melt-quenched amorphous InGaZnO<sub>4</sub> (quench rate 3 K/ps), Ga atom (bonded to 4 O; 2.64 Å from the defect) at an O vacancy (charge +2; the missing O was bonded to 1 In, 1 Ga and 2 Zn; nearest metals Zn at 2.1 Å, In at 2.2 Å, Zn at 2.3 Å, Ga at 2.6 Å and Ga at 3.6 Å)
functional: r2SCAN
remark: such values missed their lab check; a learned potential made the glass; includes a lasting rearrangement of the glass; the sign means little, as η is near 1
⁷¹Ga quadrupole coupling C_Q (eQV_zz/h): 20.4 MHz
EFG asymmetry parameter η: 0.97

Cu<sub>2</sub>Mo<sub>3</sub>Se<sub>4</sub> (#2), relaxed using the r2SCAN functional, a the shortest axis and c the longest
functional: HSE06
product of bulk resistivity and electron mean free path ρ<sub>0λ</sub> (constant λ, conductivity averaged over directions): 106 ×10⁻¹⁶ Ω m²

W(NtBu)2(NMe2)2 adsorbed on a free monolayer of h-BN, undissociated, 0.74 molecules/nm²
functional: ωB97M-V//r2SCAN+rVV10
remark: not checked against measurements
energy of adsorption, negative when adsorption is favorable: -0.94 eV

gaseous V(iPr)Cl3, name: trichloro(isopropyl)vanadium
functional: ωB97X-D3(BJ)
largest Cl–V–Cl bond angle: 116 °

4H-SiC (P63mc), Mg on Si's site, on the quasi-cubic site of Si, net spin 1 μB at charge -1 and 0 μB at charge -2
functional: HSE06
mass-weighted lattice relaxation ΔQ between the -1 and -2 charge states: 0.76 amu^½ Å
largest atomic displacement between the -1 and -2 charge states: 0.07 Å

gaseous NiOI, name: iodooxonickel
functional: ωB97M-V//ωB97X-D3(BJ)
remark: spin-contaminated
I 5p character of the orbital vacated on vertical ionization: 96 %
RMS radius of the orbital vacated by vertical ionization: 1.5 Å

a Si dangling bond (backed by three O) with As in place of the Si near the interface of SiO2 on the polar faces of 4H-SiC, 4.6 Å into the amorphous SiO2 from interface 1, the Si face, (0001), of 4H-SiC against SiO2
functional: HSE06
remark: one site in one model; this method missed its lab check
Fermi contact coupling of 75As at the atom carrying the most spin, charge state -1: 11.7 MHz

gas-phase oxidative addition of SiH<sub>2</sub>Cl<sub>2</sub> to Ir(acac)(CO) to give IrH(SiHCl<sub>2</sub>)(acac)(CO), acac: acetylacetonate
functional: PW6B95-D3(BJ)//ωB97X-D3(BJ)
remark: the same calculation in ωB97M-V missed its lab check on transition metals' reaction enthalpies
enthalpy change of the reaction at 298 K: -261.1 kJ/mol

La–Ge co-doped polar o-phase Hf<sub>0.5</sub>Zr<sub>0.5</sub>O<sub>2</sub> (Pca2_1) with La on 6.25% and Ge on 3.12% of cation sites, compensated by vacancies on 1.56% of O sites, no applied stress, random alloy modelled by one Zr<sub>15</sub>Hf<sub>14</sub>La<sub>2</sub>GeO<sub>63</sub> SQS, single-domain, axis convention: 1 the longest axis, 3 parallel to P on the fluorite-referenced branch
functional: r2SCAN+rVV10
e33 (clamped-ion): 0.56 C/m²
internal-strain term of e33: -1.80 C/m²
elastic constant C33 without internal-strain relaxation: 424 GPa

antimony-doped ZrO<sub>2</sub>, monoclinic P21/c polymorph, 6.25% cation-site substitution, 1.56% of O sites vacant as compensation, zero stress, one Zr<sub>30</sub>Sb<sub>2</sub>O<sub>63</sub> special quasirandom structure (SQS)
functional: HSE06 on r2SCAN+rVV10 geometries
remark: not checked against measurements
energy relative to the polar orthorhombic Pca2_1 phase: -46.8 meV per formula unit

ThCr2Si2-type SrPd<sub>2</sub>Sb<sub>2</sub>, relaxed using the r2SCAN functional
functional: r2SCAN with spin–orbit coupling
ρ₀λ product along a (constant mean free path approximation): 18.4 ×10⁻¹⁶ Ω m²
ρ₀λ product along c (constant mean free path approximation): 12.1 ×10⁻¹⁶ Ω m²
product of bulk resistivity and electron mean free path ρ<sub>0λ</sub> (constant λ, conductivity averaged over directions): 15.7 ×10⁻¹⁶ Ω m²

Ce:ZrO<sub>2</sub>, tetragonal P42/nmc, 6.25% cation-site substitution, dopants ordered into adjacent cation planes in turn perpendicular to the polar-phase b axis, σ = 0, Zr<sub>30</sub>Ce<sub>2</sub>O<sub>64</sub> supercell
functional: r2SCAN+rVV10
average volume per cation: 33.98 Å^3

intermediate in the aqueous cleavage of the Si-H bond of Si(OSiH3)3-H (a cluster model of silicon's native oxide) by HF2⁻ with NH4⁺, 3 further explicit waters, etchant at 1 mol/L, its parts already together, associative path; at this point: adduct
functional: ωB97M-V/SMD//B3LYP-D4
Si–H(leaving group) Wiberg bond index: 0.82
intrinsic atomic orbital (IAO) charge on the Si center: 1.63 e
net atomic charge of the leaving H from IAO population analysis: -0.23 e
Wiberg bond index of the newly formed Si–F bond: 0.37

yttrium-doped Al<sub>0.83</sub>Sc<sub>0.17</sub>N, hexagonal BN-like polymorph with planarity enforced, 8.33% cation-site doping, zero stress, one Al<sub>36</sub>Sc<sub>8</sub>Y<sub>4</sub>N<sub>48</sub> special quasirandom structure (SQS)
functional: r2SCAN+rVV10
average volume per cation: 21.82 Å^3
c-to-a ratio: 1.263

amorphous In-Ga-Zn-O (In:Ga:Zn = 1:3:2), O atom (bonded to 1 In and 2 Ga at 1.85 to 2.15 Å), undefected host, quenched structure no. 3
functional: r2SCAN with semicore states
remark: such values missed their lab check; a learned potential made the glass
electric quadrupole coupling constant C_Q of the O-17 nucleus: 4.47 MHz

Ru(0001) (clean surface), (cyclopentadienyl)tris(dimethylamido)hafnium adsorbed on a full inhibitor layer of 1-hexyne (bound by BuCCH → C6H9* + ½ H2; 6.3 per nm²), at a gas pressure of 10 Pa, in a 1.57 nm² simulation cell
functional: transition-state theory on rev-vdW-DF2//r2SCAN+rVV10
remark: not checked against measurements; with estimated vibrations
log10(θ) at adsorption-desorption equilibrium for the intact molecule, 250 °C, reactions ignored: -11.0

gas-phase reaction TiCpCl3 → TiCpCl2 + Cl
functional: CCSD(T)//PBE0-D3(BJ)
remark: not checked against measurements
reaction enthalpy Δ<sub>r</sub>H at T = 298 K: 354.3 kJ/mol

isolated neutral Sc–Cu atom pair, most stable electronic state found, E = 0 for the dissociated atoms
functional: scalar-relativistic r2SCAN
remark: not checked against measurements
interaction potential at an internuclear distance of 0.2 Å: 11228.0 eV
interaction potential at an internuclear distance of 0.25 Å: 6840.0 eV
interaction potential at an internuclear distance of 0.3 Å: 4391.7 eV
interaction potential at an internuclear distance of 0.35 Å: 2972.8 eV
interaction potential at an internuclear distance of 0.4 Å: 2107.7 eV
interaction potential at an internuclear distance of 0.45 Å: 1538.6 eV

gas-phase reaction Si(OCH3)3(CH2CH2CH3) + cyclo[OSiH2OSiH2] → Si(OCH3)2(CH2CH2CH3)(OSiH2OSiH2OCH3), second reactant: a molecular model of a siloxane ring of two Si; surface modeled: silica
functional: ωB97M-V//ωB97X-D3(BJ)
remark: not checked against measurements
enthalpy change of the reaction at 298 K: -161.2 kJ/mol
reaction free energy ΔG at 100 °C and 1 bar: -100.9 kJ/mol
reaction free energy ΔG at 200 °C and 1 bar: -83.4 kJ/mol
reaction free energy ΔG at 300 °C and 1 bar: -65.8 kJ/mol
reaction free energy ΔG at 400 °C and 1 bar: -48.2 kJ/mol

gaseous PtS⁻, doublet, anion of: platinum monosulfide
functional: ωB97X-D3(BJ)
zero-point vibrational energy (ZPVE): 0.030 eV
harmonic wave number ν̃_harm: 484 1/cm

zinc-blende GaAs (F-43m), vanadium (V, which isn't a vacancy) on Ga's site
functional: r2SCAN
net atomic charge of V from Bader analysis, defect charge state 0: 1.23 e
net atomic charge of V from Bader analysis, defect charge state -1: 1.10 e

HNEt2 adsorbed on a free monolayer of MoS2, undissociated, 0.72 molecules/nm²
functional: RPBE-D3//r2SCAN+rVV10
remark: not checked against measurements
energy of adsorption, negative when adsorption is favorable: -0.49 eV

isolated neutral Ca–Os atom pair, lowest-energy spin-unrestricted solution found
functional: scalar-relativistic r2SCAN
net number of unpaired spins at a separation of 1.3 Å: 0.00
net number of unpaired spins at a separation of 1.4 Å: 0.00
net number of unpaired spins at a separation of 1.5 Å: 0.00
net number of unpaired spins at a separation of 1.6 Å: 0.00
net number of unpaired spins at a separation of 1.8 Å: 2
net number of unpaired spins at a separation of 2 Å: 2

intermediate in the homogeneous gas-phase conversion of RhCl(CO)<sub>2</sub> and N<sub>2</sub>H<sub>4</sub> into Rh(NH<sub>2</sub>NH)(CO)<sub>2</sub> and HCl via protolysis, multiplicity = 1, with the newly formed Rh-N bond, the pre-existing H-N bond and no other reacting bond
functional: ωB97X-D3(BJ)
S<sub>rel</sub> (298 K, 1 bar, separated reactants as zero): -178.6 J/(mol K)
length of the extra chlorine-hydrogen bond connecting the two reaction partners: 2.00 Å
Mayer bond order of the additional Cl–H bond between the two reactants: 0.26
Hirshfeld charge of the first reactant fragment: -0.31 e